First-principles data

* Ca$_2$Ni$_4$InSn$_3$ [P$\bar{4}$m2, tetragonal], Mössbauer hyperfine parameters of 119Sn: r²SCAN site-averaged isomer shift δ$_{IS}$ (CaSnO$_3$ or SnO$_2$ reference) 1.74 mm/s
* VSn$_2$ [Fddd, orthorhombic], Mössbauer hyperfine parameters of 119Sn: r²SCAN site-averaged isomer shift δ$_{IS}$ (CaSnO$_3$ or SnO$_2$ reference) 2.17 mm/s
* SrPdSn$_2$ [Cmcm, orthorhombic], Mössbauer hyperfine parameters of 119Sn: r²SCAN site-averaged isomer shift δ$_{IS}$ (CaSnO$_3$ or SnO$_2$ reference) 1.94 mm/s
* Y$_2$FeSn$_6$ [Cmmm, orthorhombic], Mössbauer hyperfine parameters of 119Sn: r²SCAN site-averaged isomer shift δ$_{IS}$ (CaSnO$_3$ or SnO$_2$ reference) 2.10 mm/s
* Y3Fe2Sn4 [P-1], 119Sn Mössbauer spectrum: r²SCAN site-averaged isomer shift δ$_{IS}$ (CaSnO$_3$ or SnO$_2$ reference) 1.85 mm/s
* Remeika phase Sm$_3$Co$_4$Sn$_{13}$, Mössbauer hyperfine parameters of 119Sn: r²SCAN site-averaged isomer shift δ$_{IS}$ (CaSnO$_3$ or SnO$_2$ reference) 2.15 mm/s
* Ca$_5$AuSn$_4$ [P4/mmm, tetragonal], Mössbauer hyperfine parameters of 119Sn: r²SCAN site-averaged isomer shift δ$_{IS}$ (CaSnO$_3$ or SnO$_2$ reference) 2.21 mm/s
* Ca$_4$AgSn$_3$ [P4/mmm, tetragonal], Mössbauer hyperfine parameters of 119Sn: r²SCAN site-averaged isomer shift δ$_{IS}$ (CaSnO$_3$ or SnO$_2$ reference) 2.20 mm/s